DFT results

Q: What does r²SCAN give for La2AuAl in P21/m, #11?
A: The unscreened Drude plasma energy is 2.42 eV, the lowest unscreened intraband plasma energy over electric-field directions is 2.13 eV, the energy of the lowest-lying plasmon is 11.26 eV, the Q_LSP (−ε′/ε″) at 633 nm is 0.28, the opaque-surface solar absorptance α_sol is 42 % and the T_lum (film thickness 10 nm) is 27 %.

Task: estimate the r²SCAN result for Sc6Ru5Pd in Immm, #71.
Answer: unscreened Drude plasma energy 5.76 eV, lowest unscreened intraband plasma energy over electric-field directions 5.21 eV, energy of the lowest-lying plasmon 10.89 eV, opaque-surface solar absorptance α_sol 41 %, T_lum (film thickness 10 nm) 35 % and energy width ΔE of the hyperbolic window 0.00 eV

Q: What does r²SCAN give for MgIrPdZn in Pmmm?
A: The unscreened Drude plasma energy is 5.71 eV, the lowest unscreened intraband plasma energy over electric-field directions is 4.86 eV, the energy of the lowest-lying plasmon is 15.84 eV, the Q_LSP (−ε′/ε″) at 633 nm is 0.21, the opaque-surface solar absorptance α_sol is 39 % and the T_lum (film thickness 10 nm) is 22 %.

Task: estimate the r²SCAN result for ScHf3Pd4 in Pm, #6.
Answer: unscreened Drude plasma energy 3.06 eV, lowest unscreened intraband plasma energy over electric-field directions 2.76 eV, energy of the lowest-lying plasmon 12.44 eV, Q_LSP (−ε′/ε″) at 633 nm 0.05, opaque-surface solar absorptance α_sol 44 % and T_lum (film thickness 10 nm) 30 %

Q: What does r²SCAN give for Sc3IrPd2 in P4/mmm, #123?
A: The unscreened Drude plasma energy is 5.55 eV, the lowest unscreened intraband plasma energy over electric-field directions is 5.10 eV, the energy of the lowest-lying plasmon is 11.19 eV, the Q_LSP (−ε′/ε″) at 633 nm is 0.41, the opaque-surface solar absorptance α_sol is 40 % and the T_lum (film thickness 10 nm) is 46 %.

Q: What does r²SCAN give for YSc2Rh in Immm, #71?
A: The unscreened Drude plasma energy is 3.96 eV, the lowest unscreened intraband plasma energy over electric-field directions is 3.47 eV, the energy of the lowest-lying plasmon is 12.37 eV, the Q_LSP (−ε′/ε″) at 633 nm is 0.15, the opaque-surface solar absorptance α_sol is 44 % and the T_lum (film thickness 10 nm) is 32 %.

Q: What does r²SCAN give for LaMgCuIn in F-43m, #216?
A: The unscreened Drude plasma energy is 4.75 eV, the energy of the lowest-lying plasmon is 11.70 eV, the interband absorption edge is 0.32 eV, the Q_LSP (−ε′/ε″) at 633 nm is 0.28, the opaque-surface solar absorptance α_sol is 42 % and the T_lum (film thickness 10 nm) is 26 %.

Task: estimate the r²SCAN result for TiPd6Ag in P4/mmm, #123.
Answer: unscreened Drude plasma energy 4.38 eV, lowest unscreened intraband plasma energy over electric-field directions 4.04 eV, energy of the lowest-lying plasmon 8.24 eV, Q_LSP (−ε′/ε″) at 633 nm 0.14, opaque-surface solar absorptance α_sol 35 % and T_lum (film thickness 10 nm) 12 %

Q: What does r²SCAN give for Hf2FeIr in P4/mmm, #123?
A: The unscreened Drude plasma energy is 4.70 eV, the lowest unscreened intraband plasma energy over electric-field directions is 4.45 eV, the energy of the lowest-lying plasmon is 15.60 eV, the opaque-surface solar absorptance α_sol is 46 %, the T_lum (film thickness 10 nm) is 28 % and the energy width ΔE of the hyperbolic window is 0.00 eV.

Task: estimate the r²SCAN result for Pt2GaSi2 in P63/mmc, #194.
Answer: unscreened Drude plasma energy 6.39 eV, lowest unscreened intraband plasma energy over electric-field directions 4.43 eV, energy of the lowest-lying plasmon 18.58 eV, Q_LSP (−ε′/ε″) at 633 nm 0.20, opaque-surface solar absorptance α_sol 39 % and T_lum (film thickness 10 nm) 40 %

Q: What does r²SCAN give for NiCuP in F-43m, #216?
A: The unscreened Drude plasma energy is 7.39 eV, the energy of the lowest-lying plasmon is 20.13 eV, the Q_LSP (−ε′/ε″) at 633 nm is 0.76, the opaque-surface solar absorptance α_sol is 33 %, the T_lum (film thickness 10 nm) is 56 % and the interband ε_2 averaged over 800–2500 nm is 4.7.

Q: What does r²SCAN give for Pt3Zn5 in Cmmm, #65?
A: The unscreened Drude plasma energy is 5.79 eV, the lowest unscreened intraband plasma energy over electric-field directions is 4.87 eV, the energy of the lowest-lying plasmon is 13.79 eV, the Q_LSP (−ε′/ε″) at 633 nm is 0.55, the opaque-surface solar absorptance α_sol is 37 % and the T_lum (film thickness 10 nm) is 33 %.

Task: estimate the r²SCAN result for La3Pd2CuAl3 in P-62m.
Answer: unscreened Drude plasma energy 3.22 eV, lowest unscreened intraband plasma energy over electric-field directions 2.69 eV, energy of the lowest-lying plasmon 12.74 eV, Q_LSP (−ε′/ε″) at 633 nm 0.18, opaque-surface solar absorptance α_sol 41 % and T_lum (film thickness 10 nm) 23 %

Q: What does r²SCAN give for ScHfRu in Amm2, #38?
A: The unscreened Drude plasma energy is 3.80 eV, the lowest unscreened intraband plasma energy over electric-field directions is 3.14 eV, the energy of the lowest-lying plasmon is 13.69 eV, the opaque-surface solar absorptance α_sol is 46 %, the T_lum (film thickness 10 nm) is 23 % and the energy width ΔE of the hyperbolic window is 0.00 eV.

Task: estimate the r²SCAN result for hexagonal Laves phase FeBe2.
Answer: unscreened Drude plasma energy 4.31 eV, lowest unscreened intraband plasma energy over electric-field directions 3.95 eV, energy of the lowest-lying plasmon 21.79 eV, Q_LSP (−ε′/ε″) at 633 nm 0.10, opaque-surface solar absorptance α_sol 41 % and T_lum (film thickness 10 nm) 23 %

Q: What does r²SCAN give for Ti6CoSe2 in P-62m?
A: The unscreened Drude plasma energy is 2.91 eV, the lowest unscreened intraband plasma energy over electric-field directions is 1.55 eV, the energy of the lowest-lying plasmon is 10.94 eV, the Q_LSP (−ε′/ε″) at 633 nm is 0.16, the opaque-surface solar absorptance α_sol is 41 % and the T_lum (film thickness 10 nm) is 22 %.

Task: estimate the r²SCAN result for FeCoIrGa in F-43m, #216.
Answer: unscreened Drude plasma energy 5.32 eV, opaque-surface solar absorptance α_sol 45 %, T_lum (film thickness 10 nm) 14 % and interband ε_2 averaged over 800–2500 nm 9.7

Task: estimate the r²SCAN result for Nb6RhPd in Pm-3, #200.
Answer: unscreened Drude plasma energy 2.90 eV, energy of the lowest-lying plasmon 10.27 eV, Q_LSP (−ε′/ε″) at 633 nm 0.19, opaque-surface solar absorptance α_sol 31 %, T_lum (film thickness 10 nm) 11 % and interband ε_2 averaged over 800–2500 nm 73

Task: estimate the r2SCAN+rVV10 result for LaIrSi-type BaPtAs.
Answer: unscreened Drude plasma energy 1.56 eV, energy of the lowest-lying plasmon 11.74 eV, opaque-surface solar absorptance α_sol 57 %, T_lum (film thickness 10 nm) 34 % and interband ε_2 averaged over 800–2500 nm 22

Task: estimate the r²SCAN result for MnFeSi in P3m1, #156.
Answer: unscreened Drude plasma energy 1.25 eV, lowest unscreened intraband plasma energy over electric-field directions 1.16 eV, energy of the lowest-lying plasmon 22.72 eV, opaque-surface solar absorptance α_sol 47 %, T_lum (film thickness 10 nm) 17 % and energy width ΔE of the hyperbolic window 0.00 eV

Task: estimate the r²SCAN result for BaInSn6 in Amm2, #38.
Answer: unscreened Drude plasma energy 4.54 eV, lowest unscreened intraband plasma energy over electric-field directions 3.85 eV, energy of the lowest-lying plasmon 12.04 eV, Q_LSP (−ε′/ε″) at 633 nm 0.77, opaque-surface solar absorptance α_sol 26 % and T_lum (film thickness 10 nm) 18 %

Q: What does r²SCAN give for Sr3LaMg8 in R3m, #160?
A: The unscreened Drude plasma energy is 3.02 eV, the lowest unscreened intraband plasma energy over electric-field directions is 2.89 eV, the energy of the lowest-lying plasmon is 9.78 eV, the Q_LSP (−ε′/ε″) at 633 nm is 1.5, the opaque-surface solar absorptance α_sol is 27 % and the T_lum (film thickness 10 nm) is 47 %.

Q: What does r²SCAN give for La5Pd in Cmmm, #65?
A: The unscreened Drude plasma energy is 3.28 eV, the lowest unscreened intraband plasma energy over electric-field directions is 3.05 eV, the energy of the lowest-lying plasmon is 9.28 eV, the Q_LSP (−ε′/ε″) at 633 nm is 0.60, the opaque-surface solar absorptance α_sol is 30 % and the T_lum (film thickness 10 nm) is 24 %.

Q: What does r²SCAN give for Zr6Bi2Te in Amm2, #38?
A: The unscreened Drude plasma energy is 2.27 eV, the lowest unscreened intraband plasma energy over electric-field directions is 2.20 eV, the energy of the lowest-lying plasmon is 17.05 eV, the Q_LSP (−ε′/ε″) at 633 nm is 0.04, the opaque-surface solar absorptance α_sol is 44 % and the T_lum (film thickness 10 nm) is 23 %.

Q: What does r2SCAN+rVV10 give for SrLa4Sb5 in Immm, #71?
A: The unscreened Drude plasma energy is 2.20 eV, the lowest unscreened intraband plasma energy over electric-field directions is 1.83 eV, the energy of the lowest-lying plasmon is 9.55 eV, the opaque-surface solar absorptance α_sol is 65 %, the T_lum (film thickness 10 nm) is 50 % and the energy width ΔE of the hyperbolic window is 0.00 eV.

Task: estimate the r²SCAN result for Sc4HfAs5 in Immm, #71.
Answer: unscreened Drude plasma energy 3.46 eV, lowest unscreened intraband plasma energy over electric-field directions 2.89 eV, energy of the lowest-lying plasmon 17.78 eV, opaque-surface solar absorptance α_sol 58 %, T_lum (film thickness 10 nm) 32 % and energy width ΔE of the hyperbolic window 0.00 eV

Q: What does r²SCAN give for Hf2VRu5B2 in P4/mbm, #127?
A: The unscreened Drude plasma energy is 2.76 eV, the lowest unscreened intraband plasma energy over electric-field directions is 2.68 eV, the energy of the lowest-lying plasmon is 23.59 eV, the opaque-surface solar absorptance α_sol is 45 %, the T_lum (film thickness 10 nm) is 13 % and the energy width ΔE of the hyperbolic window is 0.00 eV.

Q: What does r²SCAN give for CuNi3Se6 in R3, #146?
A: The unscreened Drude plasma energy is 3.19 eV, the lowest unscreened intraband plasma energy over electric-field directions is 3.04 eV, the energy of the lowest-lying plasmon is 20.50 eV, the Q_LSP (−ε′/ε″) at 633 nm is 0.41, the opaque-surface solar absorptance α_sol is 34 % and the T_lum (film thickness 10 nm) is 24 %.

Task: estimate the r²SCAN result for Y6HfS8 in Fm-3m, #225.
Answer: unscreened Drude plasma energy 4.20 eV, energy of the lowest-lying plasmon 2.62 eV, width of the transparent region above the plasmon frequency 0.00 eV, Q_LSP (−ε′/ε″) at 633 nm 1.5, opaque-surface solar absorptance α_sol 36 % and T_lum (film thickness 10 nm) 78 %

Q: What does r²SCAN give for Rh4InSb3 in Pm, #6?
A: The unscreened Drude plasma energy is 3.38 eV, the lowest unscreened intraband plasma energy over electric-field directions is 2.42 eV, the energy of the lowest-lying plasmon is 17.15 eV, the opaque-surface solar absorptance α_sol is 48 %, the T_lum (film thickness 10 nm) is 26 % and the energy width ΔE of the hyperbolic window is 0.00 eV.

Q: What does r²SCAN give for Ag2PSe4 in Cmcm, #63?
A: The unscreened Drude plasma energy is 2.63 eV, the lowest unscreened intraband plasma energy over electric-field directions is 1.19 eV, the energy of the lowest-lying plasmon is 1.56 eV, the width of the transparent region above the plasmon frequency is 0.00 eV, the opaque-surface solar absorptance α_sol is 69 % and the T_lum (film thickness 10 nm) is 72 %.

Task: estimate the r²SCAN result for Y2Au4Ga5 in Fmmm, #69.
Answer: unscreened Drude plasma energy 4.28 eV, lowest unscreened intraband plasma energy over electric-field directions 3.82 eV, energy of the lowest-lying plasmon 12.47 eV, Q_LSP (−ε′/ε″) at 633 nm 0.35, opaque-surface solar absorptance α_sol 36 % and T_lum (film thickness 10 nm) 18 %